Q: What does HSE give for CrMnO<sub>3</sub> [#2]?
A: The theoretical E<sub>g</sub> is 2.7 eV.

Q: What does HSE give for Bi<sub>2</sub>PrRb<sub>3</sub>Se<sub>6</sub> [#12] (remark: 4f levels left out)?
A: The theoretical E<sub>g</sub> is 2.6 eV.

Q: What does r²SCAN give for ZnFeMg<sub>14</sub> [#38]?
A: The theoretical E<sub>g</sub> is 0.0 eV.

Task: estimate the HSE result for Rb<sub>2</sub>NaCmBr<sub>6</sub> [#225].
Answer: theoretical E<sub>g</sub> 5.2 eV

Task: estimate the HSE result for PdCuRbS<sub>5</sub> [#11].
Answer: theoretical E<sub>g</sub> 2.0 eV

Task: estimate the r²SCAN result for PdNiGe<sub>2</sub> [#11].
Answer: theoretical E<sub>g</sub> 0.0 eV

Q: What does HSE give for Ni<sub>5</sub>Te<sub>4</sub>O<sub>12</sub>Cl<sub>2</sub> [#15]?
A: The theoretical E<sub>g</sub> is 4.3 eV.

Task: estimate the HSE result for LiSrInAs2 [C2/m].
Answer: theoretical E<sub>g</sub> 0.8 eV

Task: estimate the r²SCAN result for CuBa<sub>2</sub>GeSi<sub>2</sub> [#69].
Answer: theoretical E<sub>g</sub> 0.0 eV

Q: What does r2SCAN+rVV10 give for La6Si2Te3S [C2/m]?
A: The theoretical E<sub>g</sub> is 0.0 eV.

Task: estimate the r²SCAN result for Ti<sub>5</sub>FeN<sub>6</sub> [#12].
Answer: theoretical E<sub>g</sub> 0.0 eV

Task: estimate the r2SCAN+rVV10 result for LaPI [#12].
Answer: theoretical E<sub>g</sub> 1.1 eV

Task: estimate the HSE result for BiYbLi [#186].
Answer: theoretical E<sub>g</sub> 0.3 eV

Q: What does HSE give for EuAl<sub>2</sub>O<sub>7</sub>B<sub>2</sub> [#155]?
A: The theoretical E<sub>g</sub> is 2.8 eV.

Task: estimate the HSE result for PbLiRbSe<sub>2</sub> [#12].
Answer: theoretical E<sub>g</sub> 2.1 eV

Task: estimate the HSE result for PdRbHBr<sub>6</sub> [#2].
Answer: theoretical E<sub>g</sub> 1.4 eV